gaseous SiMe2Br, name: bromodimethylsilicon / binary-encounter-Bethe (BEB) theory on Hartree-Fock orbitals with an ωB97M-V threshold (remark: not checked against measurements) / total electron-impact ionization cross section at 50 eV 12.8 Å² / total electron-impact ionization cross section at 70 eV 13.1 Å² / total electron-impact ionization cross section at 100 eV 12.4 Å² / total electron-impact ionization cross section at 200 eV 9.43 Å² / total electron-impact ionization cross section at 500 eV 5.33 Å² / total electron-impact ionization cross section at 1000 eV 3.18 Å²
gaseous Mo(MeCp)(NO), name: (methylcyclopentadienyl)(nitrosyl)molybdenum / binary-encounter-Bethe (BEB) theory on Hartree-Fock orbitals with an ωB97M-V threshold (remark: not checked against measurements; its ionization threshold is unsure; Hartree-Fock's electronic state may differ from DFT's; a ground state's spin is unsure) / total electron-impact ionization cross section at 50 eV 19.3 Å² / total electron-impact ionization cross section at 70 eV 20.6 Å² / total electron-impact ionization cross section at 100 eV 20.3 Å² / total electron-impact ionization cross section at 200 eV 16.5 Å² / total electron-impact ionization cross section at 500 eV 9.82 Å² / total electron-impact ionization cross section at 1000 eV 6.00 Å²
gaseous Pd(allyl)(NH2), name: (allyl)(amido)palladium / binary-encounter-Bethe (BEB) theory on Hartree-Fock orbitals with an ωB97M-V threshold (remark: not checked against measurements; Hartree-Fock's electronic state may differ from DFT's) / total electron-impact ionization cross section at 50 eV 14.2 Å² / total electron-impact ionization cross section at 70 eV 15.2 Å² / total electron-impact ionization cross section at 100 eV 15.0 Å² / total electron-impact ionization cross section at 200 eV 12.3 Å² / total electron-impact ionization cross section at 500 eV 7.40 Å² / total electron-impact ionization cross section at 1000 eV 4.53 Å²
gaseous GeMe2(SiH3), name: dimethyl(silyl)germanium / binary-encounter-Bethe (BEB) theory on Hartree-Fock orbitals with an ωB97M-V threshold (remark: not checked against measurements) / total electron-impact ionization cross section at 50 eV 13.9 Å² / total electron-impact ionization cross section at 70 eV 14.1 Å² / total electron-impact ionization cross section at 100 eV 13.2 Å² / total electron-impact ionization cross section at 200 eV 9.93 Å² / total electron-impact ionization cross section at 500 eV 5.58 Å² / total electron-impact ionization cross section at 1000 eV 3.32 Å²
gaseous Ir(CO)(PH3), name: carbonyl(phosphine)iridium / binary-encounter-Bethe (BEB) theory on Hartree-Fock orbitals with an ωB97M-V threshold (remark: not checked against measurements; Hartree-Fock's electronic state may differ from DFT's) / total electron-impact ionization cross section at 50 eV 13.2 Å² / total electron-impact ionization cross section at 70 eV 13.8 Å² / total electron-impact ionization cross section at 100 eV 13.4 Å² / total electron-impact ionization cross section at 200 eV 10.6 Å² / total electron-impact ionization cross section at 500 eV 6.29 Å² / total electron-impact ionization cross section at 1000 eV 3.83 Å²
gaseous BH2(NH3), name: amminedihydridoboron / binary-encounter-Bethe (BEB) theory on Hartree-Fock orbitals with an ωB97M-V threshold (remark: not checked against measurements) / total electron-impact ionization cross section at 50 eV 6.55 Å² / total electron-impact ionization cross section at 70 eV 6.64 Å² / total electron-impact ionization cross section at 100 eV 6.24 Å² / total electron-impact ionization cross section at 200 eV 4.75 Å² / total electron-impact ionization cross section at 500 eV 2.71 Å² / total electron-impact ionization cross section at 1000 eV 1.63 Å²
gaseous Mo(NtBu)(NMe2)2, name: (tert-butylimido)bis(dimethylamido)molybdenum / binary-encounter-Bethe (BEB) theory on Hartree-Fock orbitals with an ωB97M-V threshold (remark: not checked against measurements; Hartree-Fock's electronic state may differ from DFT's; a ground state's spin is unsure) / total electron-impact ionization cross section at 50 eV 32.0 Å² / total electron-impact ionization cross section at 70 eV 33.9 Å² / total electron-impact ionization cross section at 100 eV 33.0 Å² / total electron-impact ionization cross section at 200 eV 26.2 Å² / total electron-impact ionization cross section at 500 eV 15.4 Å² / total electron-impact ionization cross section at 1000 eV 9.35 Å²
gaseous BMe2(NMe3), name: dimethyl(trimethylamine)boron / binary-encounter-Bethe (BEB) theory on Hartree-Fock orbitals with an ωB97M-V threshold (remark: not checked against measurements) / total electron-impact ionization cross section at 50 eV 18.5 Å² / total electron-impact ionization cross section at 70 eV 19.4 Å² / total electron-impact ionization cross section at 100 eV 18.7 Å² / total electron-impact ionization cross section at 200 eV 14.6 Å² / total electron-impact ionization cross section at 500 eV 8.48 Å² / total electron-impact ionization cross section at 1000 eV 5.12 Å²
gaseous ZnEt2(py), name: diethyl(pyridine)zinc / binary-encounter-Bethe (BEB) theory on Hartree-Fock orbitals with an ωB97M-V threshold (remark: not checked against measurements) / total electron-impact ionization cross section at 50 eV 24.5 Å² / total electron-impact ionization cross section at 70 eV 26.1 Å² / total electron-impact ionization cross section at 100 eV 25.6 Å² / total electron-impact ionization cross section at 200 eV 20.7 Å² / total electron-impact ionization cross section at 500 eV 12.5 Å² / total electron-impact ionization cross section at 1000 eV 7.72 Å²
gaseous La(SH)2, name: bis(sulfanyl)lanthanum / binary-encounter-Bethe (BEB) theory on Hartree-Fock orbitals with an ωB97M-V threshold (remark: not checked against measurements; Hartree-Fock's electronic state may differ from DFT's) / total electron-impact ionization cross section at 50 eV 15.2 Å² / total electron-impact ionization cross section at 70 eV 14.9 Å² / total electron-impact ionization cross section at 100 eV 13.7 Å² / total electron-impact ionization cross section at 200 eV 9.99 Å² / total electron-impact ionization cross section at 500 eV 5.52 Å² / total electron-impact ionization cross section at 1000 eV 3.26 Å²
gaseous SiMe2(NiPr2), name: (diisopropylamido)dimethylsilicon / binary-encounter-Bethe (BEB) theory on Hartree-Fock orbitals with an ωB97M-V threshold (remark: not checked against measurements) / total electron-impact ionization cross section at 50 eV 25.6 Å² / total electron-impact ionization cross section at 70 eV 27.1 Å² / total electron-impact ionization cross section at 100 eV 26.3 Å² / total electron-impact ionization cross section at 200 eV 20.7 Å² / total electron-impact ionization cross section at 500 eV 12.0 Å² / total electron-impact ionization cross section at 1000 eV 7.26 Å²
gaseous GaMe(SiMe3), name: methyl(trimethylsilyl)gallium / binary-encounter-Bethe (BEB) theory on Hartree-Fock orbitals with an ωB97M-V threshold (remark: not checked against measurements) / total electron-impact ionization cross section at 50 eV 18.1 Å² / total electron-impact ionization cross section at 70 eV 18.8 Å² / total electron-impact ionization cross section at 100 eV 17.9 Å² / total electron-impact ionization cross section at 200 eV 14.0 Å² / total electron-impact ionization cross section at 500 eV 8.19 Å² / total electron-impact ionization cross section at 1000 eV 5.01 Å²
gaseous Co(MeCp), name: (methylcyclopentadienyl)cobalt / binary-encounter-Bethe (BEB) theory on Hartree-Fock orbitals with an ωB97M-V threshold (remark: not checked against measurements; Hartree-Fock's electronic state may differ from DFT's) / total electron-impact ionization cross section at 50 eV 15.8 Å² / total electron-impact ionization cross section at 70 eV 17.0 Å² / total electron-impact ionization cross section at 100 eV 16.9 Å² / total electron-impact ionization cross section at 200 eV 14.0 Å² / total electron-impact ionization cross section at 500 eV 8.64 Å² / total electron-impact ionization cross section at 1000 eV 5.37 Å²
gaseous TaBr, name: tantalum monobromide / binary-encounter-Bethe (BEB) theory on Hartree-Fock orbitals with an ωB97M-V threshold (remark: not checked against measurements; its ionization threshold is unsure; Hartree-Fock's electronic state may differ from DFT's; a ground state's spin is unsure) / total electron-impact ionization cross section at 50 eV 9.52 Å² / total electron-impact ionization cross section at 70 eV 9.43 Å² / total electron-impact ionization cross section at 100 eV 8.74 Å² / total electron-impact ionization cross section at 200 eV 6.53 Å² / total electron-impact ionization cross section at 500 eV 3.68 Å² / total electron-impact ionization cross section at 1000 eV 2.20 Å²
gaseous RhCp(NH3), name: ammine(cyclopentadienyl)rhodium / binary-encounter-Bethe (BEB) theory on Hartree-Fock orbitals with an ωB97M-V threshold (remark: not checked against measurements; Hartree-Fock's electronic state may differ from DFT's) / total electron-impact ionization cross section at 50 eV 20.5 Å² / total electron-impact ionization cross section at 70 eV 21.4 Å² / total electron-impact ionization cross section at 100 eV 20.8 Å² / total electron-impact ionization cross section at 200 eV 16.6 Å² / total electron-impact ionization cross section at 500 eV 9.81 Å² / total electron-impact ionization cross section at 1000 eV 5.97 Å²
gaseous Rh(acac)(C4H6), name: (acetylacetonato)(butadiene)rhodium / binary-encounter-Bethe (BEB) theory on Hartree-Fock orbitals with an ωB97M-V threshold (remark: not checked against measurements; Hartree-Fock's electronic state may differ from DFT's) / total electron-impact ionization cross section at 50 eV 26.7 Å² / total electron-impact ionization cross section at 70 eV 28.8 Å² / total electron-impact ionization cross section at 100 eV 28.5 Å² / total electron-impact ionization cross section at 200 eV 23.3 Å² / total electron-impact ionization cross section at 500 eV 14.0 Å² / total electron-impact ionization cross section at 1000 eV 8.55 Å²